Simulation summary

| Formula | Case | Theory | Remark | Result |
|---|---|---|---|---|
| gaseous Nb(SH)2⁺ | cation of: bis(sulfanyl)niobium | ωB97M-V//ωB97X-D3(BJ) | - | ground-state 2S + 1 value 3 |
| bare Mo(110) | reaction [C4H9S]* + AlEt3 → Et* + [C4H9S]AlEt2 (AlEt3 = triethylaluminium) at a full inhibitor layer of butanethiol (bound by BuSH → C4H9S* + ½ H2; 5.9 per nm²), 1.54 nm² cell, gas at 10 Pa | transition-state theory on optB88-vdW//r2SCAN+rVV10 | not checked against measurements; from a constrained structure, not a true saddle; the final products' energy is unknown; with estimated vibrations | log10 of the net rate per site in s⁻¹ at 150 °C, ignoring competing reactions -42.5; log10 of the net rate per site in s⁻¹ at 250 °C, ignoring competing reactions -35.0; log10 of the net rate per site in s⁻¹ at 350 °C, ignoring competing reactions -29.8 |
| zircon-type hafnium silicate | P-on-Si substitution, charge -2, spin 1/2, about C1 symmetry, nucleus: P with 3 O at 1.66 to 1.80 Å and 1 Si at 2.44 Å, part of the defect and with the most spin | r2SCAN on HSE06 geometries | this charge is never the stable one | Voronoi spin population of the atom 0.505 electrons |
| H⁺ fragment ion production via e⁻ + C₃H₆ → CH₃CCH₂ + H⁺ + 2e⁻ in the gas phase | parent molecule: propene | ωB97M-V//ωB97X-D3(BJ) | - | thermochemical threshold Eth(0 K) 18.02 eV |